DFT results

Calculations on the reaction Ge-Se + H2 → Ge-H + H-Se of one molecule with one Ge-Se bond in GeSe glass (one reaction site chosen for its low-lying saddle point, scissile bond 2.53 Å, target Ge with a first shell of 2 Se and 1 Ge, leaving Se shared by 2 Ge at an angle of 99°) with transition-state theory on r2SCAN+rVV10 (remark: not checked against measurements; a learned potential made the glass; the highest of 2 saddles; a higher saddle may lie on the way; no tunnelling or back reaction) yield a log10 of the frequency factor in s⁻¹ at 25 °C, zero-point term included of 12.5, a log10(k/s⁻¹) at 400 °C, with the molecule already next to the bond of 5.6, a log10 of the number of reactions per bond per second at 400 °C when equilibrated with the gas at 1 bar of -0.2, a log10 of the frequency factor in s⁻¹ at 400 °C, zero-point term included of 11.8, a log10(k/s⁻¹) at 900 °C, with the molecule already next to the bond of 7.9 and a log10 of the number of reactions per bond per second at 900 °C when equilibrated with the gas at 1 bar of 2.6.